Computed values

We ran r2SCAN+rVV10 on NiAs-type RhBi (P6$_3$/mmc) and found that its formation energy is -0.20 eV per atom.

We ran DFT-r2SCAN on Ge$_2$N (P2$_1$/c) and found that its computed least direct gap is 1.29 eV.

When Pt$_2$ScInTe$_5$ (platinum scandium indium telluride) (P3m1) is calculated with r2SCAN+rVV10, the magnetic moment is 0.00 μB per atom.

We ran DFT-PBEsol on a (0 1 0) slab of Cu$_5$Ga$_3$ intermetallic (Pmm2) and found that its surface energy is 1.14 J/m².

We ran r2SCAN+U on MnFe3O2(PO4)2 (P-1) (remark: not an altermagnet) and found that its spin polarisation of a current along its best direction is 0.00 %, its largest altermagnetic splitting is 0.00 eV and its mean altermagnetic splitting is 0.000 eV.

When Mo$_3$O$_5$ (molybdenum oxide) (P2$_1$/c) is calculated with r2SCAN+U, the density is 6.49 g/cm³ and the energy above competing phases is 49 meV/atom.

When Ba2Nb5O9 (P4/mmm) is calculated with DFT-r2SCAN, the formation energy is -2.82 eV per atom.

We ran r2SCAN+rVV10 on K2TeSe2 (Cmc21) and found that its formation energy is -0.98 eV per atom.

We ran r2SCAN+U on ZnV$_4$O$_9$ (zinc vanadium oxide) (P4/n) and found that its formation energy is -2.30 eV per atom.

When CaMnHf$_2$Se$_6$ (calcium manganese hafnium selenide) (R3) is calculated with DFT-r2SCAN, the density is 6.09 g/cm³, the energy above competing phases is 81 meV/atom and the cohesive energy is 4.83 eV/atom.

We ran r2SCAN+U on delta-AgV$_2$O$_5$ and found that its density is 5.10 g/cm³ and its energy above competing phases is -6 meV/atom.

When VPdCuP$_2$ (vanadium palladium copper phosphide) (Pnma) is calculated with r2SCAN+rVV10 (remark: the magnetic order is undecided), the magnetic moment is 0.12 μB per atom.

We ran DFT-r2SCAN on Ba2NiRuTe6 (P-1) and found that its density is 6.21 g/cm³, its energy above competing phases is 204 meV/atom and its cohesive energy is 3.70 eV/atom.

We ran DFT-r2SCAN on Cd$_4$Ta$_2$O$_9$ (cadmium tantalum oxide) (P-3c1) and found that its computed band gap is 2.84 eV.

When MgBe$_4$CN$_2$ (R-3m) is calculated with diffusion Monte Carlo on cohesion (with LDA's fixed nodes), the cohesive energy by diffusion Monte Carlo is 4.89 eV per atom.

We ran DFT-r2SCAN on aluminum tantalate (AlTaO$_4$) (I4$_1$/a) and found that its computed band gap is 4.14 eV.

We ran DFT-r2SCAN on Ti$_7$Mn$_2$Cu$_3$O$_2$ (titanium manganese copper oxide) (Imma) and found that its volume is 13.0 Å³ per atom.

When Cr$_2$GaGe (chromium gallium germanide) (I4/mmm) is calculated with DFT-r2SCAN, the density is 6.92 g/cm³, the energy above competing phases is 104 meV/atom, the cohesive energy is 3.40 eV/atom and the states at Fermi level is 0.62 per eV per atom.

We ran diffusion Monte Carlo on cohesion (with LDA's fixed nodes, against r2SCAN+rVV10) on B$_2$As (C2/m) and found that its correction by diffusion Monte Carlo to the cohesive energy is -0.21 eV per atom.

When SbI2Cl (P-1) is calculated with r2SCAN+rVV10, the shear modulus is 4 GPa and the Young's modulus is 11 GPa.

When InGe2 (P-3m1) is calculated with DFT-r2SCAN, the volume is 24.7 Å³ per atom.

We ran r2SCAN+U+rVV10 on CoSnF$_7$ (cobalt tin fluoride) (Pnna) and found that its density is 4.02 g/cm³ and its energy above competing phases is 49 meV/atom.

When Li$_2$FeP$_4$O$_{12}$ (Pnna) is calculated with DFT-HSE06 (remark: the magnetic order is undecided), the magnetic moment is 0.00 μB per atom.

When LaAgRuO4 (Pmc21) is calculated with r2SCAN+U, the largest atomic moment is 1.07 μB, the magnetisation is 0.00 T and the lead of parallel spins over the best other order is -138 meV per magnetic atom.